First-principles data

HfSnS4 [R-3m] by SevenNet-0 (machine-learned potential) -> minimum optical phonon frequency ω_min at the Γ point (imaginary modes negative) 55.31 1/cm
Ga2AsSb [P3m1], lattice parameters set to In2AsSb values by LDA -> minimum optical phonon frequency ω_min at the Γ point (imaginary modes negative) 53.68 1/cm
InS, sheet by GGA-PBE -> minimum optical phonon frequency ω_min at the Γ point (imaginary modes negative) 41.64 1/cm
Cu2CN2 [I4/mmm], -1.5% biaxial strain in the (100) plane by r²SCAN -> minimum optical phonon frequency ω_min at the Γ point (imaginary modes negative) 61.39 1/cm
TaBSn2 [P3m1] by GGA-PBEsol -> minimum optical phonon frequency ω_min at the Γ point (imaginary modes negative) 71.08 1/cm
2H-SiGe, +1.2% equibiaxial strain in (0001) by GGA-PBEsol -> minimum optical phonon frequency ω_min at the Γ point (imaginary modes negative) 64.97 1/cm
HgZn5S6 [P3m1] by MACE-MPA-0+D3(BJ) (machine-learned potential) -> minimum optical phonon frequency ω_min at the Γ point (imaginary modes negative) 26.76 1/cm
Ga5SbAs4 [R3m] by PET-OMat-S (machine-learned potential) -> minimum optical phonon frequency ω_min at the Γ point (imaginary modes negative) 38.10 1/cm